First-principles data

Formula; Space group; Case; Functional; Remark; Result
GaAlSb2; P-4m2; lithium-on-aluminum substitution, alloy with ordered site occupancies; r2SCAN+rVV10 with HSE06 band edges; a further charge may be stable; "maximum stable charge state 0.00 e; lowest value of q among the stable charge states -2 e"
stibnite antimony sulfide; -; tin-on-sulfur substitution, 4c Wyckoff site, 3 Sb neighbors, mean distance 2.75 Å; DD-RSH-CAM; "a charge may not be stable; a further charge may be stable"; maximum stable charge state 6 e
InAl3P4; P-43m; barium-on-aluminum substitution, alloy with ordered site occupancies; DD-RSH-CAM; this method missed its lab check; "maximum stable charge state 2 e; lowest value of q among the stable charge states -1 e"
rhombohedral LAO; R-3c; bismuth-on-lanthanum substitution; HSE06; a further charge may be stable; "maximum stable charge state 0.00 e; lowest value of q among the stable charge states -2 e"
MgZn3Se4; P-43m; interstitial fluorine, alloy with ordered site occupancies; HSE06; "a lower state may be missing; this method missed its lab check"; "maximum stable charge state 1 e; lowest value of q among the stable charge states -1 e"
InAl3As4; P-43m; cobalt-on-indium substitution, alloy with ordered site occupancies; r2SCAN with HSE06 band edges; "a charge may not be stable; this method missed its lab check"; maximum stable charge state 1 e
BiSbTe3; P2/m; tin-on-tellurium substitution, ordered alloy, 2n site, 1 Sb + 2 Bi nearest neighbours at a mean 3.04 Å; DD-RSH-CAM; "a charge may not be stable; a further charge may be stable; this method missed its lab check"; maximum stable charge state 2 e
ferroelectric LN; R3c; interstitial silver; DD-RSH-CAM; "a further charge may be stable; a lower state may be missing; this method missed its lab check"; maximum stable charge state 5 e